First-principles data

BeCd4S5 (I-4) | r2SCAN+D4 (remark: without LO-TO splitting) | maximum zone-center phonon frequency (no LO-TO splitting) 490 cm-1